Calculated properties

* 6-atom tungsten cluster supported on hydroxylated α-Al2O3(0001) bearing 15.3 bridging OH per square nanometre, most stable cluster geometry obtained, surface reaction not included: r2SCAN+rVV10 (remark: this method missed its lab check; may include a change of the surface itself; rests on an intact structure that is metastable against reacting with the surface) single-atom removal energy, referenced to an isolated adatom on the surface 4.88 eV
* SiO2(101) (α-cristobalite, single SiOH: 4.9 nm⁻²), O atom (in C2H8HfInO3; bonded to H, Hf and In) of the adsorbed product of the step Hf-O-H* + InMe3 → Hf-O-InMe2* + CH4 (earlier: HfCl4 binds at O-H and loses Cl as HCl, then H2O replaces the grafted group's Cl with OH, releasing HCl (three times)), surface coverage 0.61 nm⁻²: HSE06 ΔSCF on r2SCAN+rVV10 geometries (remark: not checked against measurements; the product may have lower forms) XPS chemical shift of O 1s vs. O bonded to 2 H in H2O(g) -1.80 eV
* adsorbed MoBr2 + adsorbed H → adsorbed MoBr + adsorbed HBr on Si-terminated Mo3Si(110): optB88-vdW//rev-vdW-DF2 (remark: the same calculation in rev-vdW-DF2 missed its lab check; the top lies below the separated reactants or products) barrier height from the separately adsorbed reactants 1.22 eV
* OH-terminated a-WO3 (4.1 OH/nm²) as a model for tungsten native oxide, H2 adsorbed, in-plane cell area 1.46 nm², pressure of the gas 10 Pa: transition-state theory on optB88-vdW//r2SCAN+rVV10 (remark: not checked against measurements; one patch of a glass that a learned potential made) base-10 logarithm of the equilibrium fractional coverage of the intact adsorbate at 250 °C, without reactions -7.9
* a-In–Ga–Zn–O with cation ratio In:Ga:Zn = 1:1:4, Zn atom (bonded to 4 O; 3.37 Å from the defect) at interstitial H (charge -1; as H on metal; nearest metals Zn at 1.6 Å, Zn at 2.0 Å, Zn at 2.5 Å, Zn at 2.7 Å and Zn at 3.1 Å): LAK on r2SCAN geometries (remark: such values missed their lab check; a learned potential made the glass; usually not the lowest form at this charge) ⁶⁷Zn quadrupole coupling constant (C_Q) 12.7 MHz
* isolated system of two neutral germanium atoms, lowest electronic state found, unrestricted calculation: scalar-relativistic ωB97M-V (remark: unlike r2SCAN's) number of unpaired electrons (nα − nβ) at r = 0.5 Å 0.00
* bare Ru(0001), reaction IiPr → C9H15N2* + H* (by C-H scission; IiPr = 1,3-diisopropylimidazol-2-ylidene), 1.01 nm² cell: r2SCAN+rVV10 (remark: crowded by its periodic images) transition-state Bader charge of the reacting Ru atom 0.08 e, transition-state Bader charge of the reacting C atom -0.17 e, transition-state Bader charge of the reacting H atom -0.04 e
* the gas-phase reaction Mg(dmap)2 + H2O → Mg(OH)(dmap) + Hdmap, dmap: 1-dimethylamino-2-propoxo: ωB97M-V//PBE0-D3(BJ) (remark: not checked against measurements; the saddle lies below the separated products; the reactants first form a complex; the barrier from the reactants' complex may be much higher) single-step enthalpy of the transition state relative to separated reactants at 298 K -72.3 kJ mol⁻¹, activation Gibbs energy ΔG‡ at 298 K and 1 bar for a single step, with separated reactants as the zero of energy -25 kJ mol⁻¹, activation Gibbs energy ΔG‡ at 500 K and 1 bar for a single step, with separated reactants as the zero of energy 7 kJ mol⁻¹, activation Gibbs energy ΔG‡ at 700 K and 1 bar for a single step, with separated reactants as the zero of energy 38 kJ mol⁻¹
* a-InGaZnO4 (cooling rate 3 K/ps), O atom (neighbours Ga at 1.84 Å (which has 4 O), Zn at 1.94 Å (4 O), In at 2.09 Å (5 O); 2.54 Å from the defect) at interstitial H (charge 0; as H on metal; nearest metals Zn at 1.8 Å, Ga at 2.7 Å, Zn at 2.8 Å, Ga at 3.1 Å and Ga at 3.2 Å): LAK on r2SCAN geometries (remark: a learned potential made the glass; this form is never the stable one in HSE06) isotropic hyperfine interaction constant of the ¹⁷O nucleus -42.3 MHz, smallest-magnitude ¹⁷O A-tensor principal component -33.7 MHz, ¹⁷O HFC tensor principal value of intermediate magnitude -33.9 MHz, ¹⁷O hyperfine principal value (largest in magnitude) -59.5 MHz
* orthorhombic YPd [Cmcm]: r²SCAN (remark: not checked against measurements) electron-phonon coupling constant λ 0.290, transport electron-phonon coupling constant λtr along a 0.296, electron–phonon transport coupling parameter λtr for current along b 0.302, transport EPC constant λtr (c axis) 0.300, Allen-Dynes logarithmic average phonon frequency 11.0 meV
* HfO2 [P42/nmc], Er on Hf's site, in the growth that favours it most, with chemical potentials relative to the elements of -8.21 eV for Er and -9.07 eV for Hf: r2SCAN with HSE06 band edges (remark: the guest's 4f shell is frozen; not checked against measurements) formation energy at the VBM for charge state -1 2.71 eV, formation energy for EF in the middle of the band gap -0.47 eV
* clean strained-Si (001) surface (2×1, −3.0% in-plane strain), reaction SiH3CH3(g) → SiH2CH3* + H* (dissociative adsorption) at the two atoms of one dimer (bare Si and bare Si), cell cross-section 2.22 nm² parallel to the surface: transition-state theory on r2SCAN+rVV10 (remark: this method missed its lab check on barriers) log10[k(800 °C)/s⁻¹], starting from the adsorbed state 10.9, log10[k(1000 °C)/s⁻¹], starting from the adsorbed state 11.1
* SiOH/Mo(111): rev-vdW-DF2 adsorbate net charge from Bader charge analysis -0.57 e, work function shift on adsorption at 1 adsorbate per 1.2 nm² -0.08 eV, highest harmonic wavenumber of the adsorbate 3568 cm⁻¹
* orthorhombic ScNiSn [Pnma], r2SCAN cell and atomic positions, with c > a > b: r2SCAN + SOC average carrier speed at the Fermi level 4.66 ×10⁵ m/s
* FSG dielectric (SiOF) with [F] = 7 at.% (Si36F8O68), reaction Si-O + HCl → Si-Cl + H-O of one molecule with one Si-O bond, reaction product at one 1.62 Å bond chosen for a low-energy saddle point, where the attacked Si had 4 O neighbours and the leaving O had 2 Si, its other bond lying at 131° to this one: r2SCAN+rVV10 (remark: the glass is a bond-switching model) distance between the attacked Si and the leaving O 2.93 angstrom, internuclear distance r between the attacked silicon and the chlorine of the attacking molecule 2.05 angstrom, distance between the Cl of the molecule and the transferred H 2.43 angstrom, O(leaving)–H(transferred) distance 0.97 angstrom
* interstitial H near the interface of nitrided SiO2 on 4H-SiC(11-20), 1.5 Å into the 4H-SiC from interface 2, bonded to 1 N at charge +1, bonded to 2 Si at charge -1: TASK (remark: one site in one model; its depth differs with its charge; the same calculation in HSE06 missed its lab check) thermodynamic charge-state transition energy (+1/-1) measured from the valence band top of 4H-SiC 1.68 eV
* the gas-phase reaction Ga(OMe)3 → GaH(OMe)2 + HCHO: PBE0-D3(BJ) imaginary frequency of the transition state (absolute value) 476 cm⁻¹, dTS(C-H), breaking bond 1.734 angstrom, dTS(Ga-O), breaking bond 2.065 angstrom, transition-state Ga-H bond length (bond being formed) 1.648 angstrom
* cubic GaAs [F-43m], (111)[11-2] shear with a fixed superimposed hydrostatic pressure of 4 GPa, other stresses relaxed to their hydrostatic values, stress and strain in excess of the hydrostatic preload: HSE06 on r2SCAN geometries (remark: not checked against measurements; a rough estimate, from a coarse k-mesh) estimated ideal shear strength (ISS) at the peak strain from r2SCAN 6.19 GPa
* CHCHCHCCH adsorbed on Si-terminated NbSi2(10-12): rev-vdW-DF2 adsorbate net charge from Bader charge analysis -2.73 e, work function shift on adsorption at 1 adsorbate per 1.53 nm² -0.36 eV, highest harmonic wavenumber of the adsorbate 3117 cm⁻¹
* the gas-phase reaction Cr(dmp)3 → Cr(dmp)2 + dmp, dmp: 3-dimethylaminopropyl: a collision-limit estimate on ωB97M-V//PBE0-D3(BJ) (remark: not checked against measurements) common logarithm of an upper bound on the high-pressure-limit rate constant in s⁻¹ at 200 °C 5.0, common logarithm of an upper bound on the high-pressure-limit rate constant in s⁻¹ at 300 °C 8.0, common logarithm of an upper bound on the high-pressure-limit rate constant in s⁻¹ at 400 °C 10.1
* O vacancy with added N near the amorphous Al2O3/amorphous InGaZnO4 interface, depth in a-InGaZnO4 = 2.5 Å, relative to interface 2: HISS (remark: one site in one model; a nearby site is lower; a lower state of another sort isn't counted; a lower structure may be missing; includes a wider rearrangement of the stack; not checked against measurements) dissociation energy for release of a free N atom, defect charge q = +2 in both initial and final states 4.05 eV
* F on O's site in amorphous In-Ga-Zn oxide (In:Ga:Zn = 3:1:2), at an O site originally bonded to In at 2.03 Å, In at 2.05 Å, In at 2.08 Å, Fermi level at the conduction band minimum, against ½F2 and ½O2: HSE (remark: a learned potential made the glass; not checked against measurements; one site in one model) charged-state formation energy (q = +1) -0.85 eV, charged-state formation energy (q = -1) 0.94 eV
* gas-phase protolysis Mo(CH2CHCH2)Cp(CO)2 + HCOOH → Mo(HCOO)Cp(CO)2 + CH3CHCH2: r2SCAN-D4//ωB97X-D3(BJ) (remark: the same calculation in ωB97M-V missed its lab check on transition metals' reaction enthalpies) H(products) − H(reactants) at 298 K -10.3 kJ mol⁻¹
* rutile TiO2 with 1 Hf for Ti in 8 formula units, (101) film clamped to the lattice of RuO2, space group P-1, the ideal rutile cell's axes: LDA (remark: not checked against measurements; for one orientation of the dopants) lattice parameter a 4.596 angstrom, unit cell parameter b 4.430 angstrom, unit cell parameter c 2.970 angstrom, unit-cell volume per formula unit (V/Z) 30.22 Å³, maximum deviation of the cell angles from 90° 1.8 °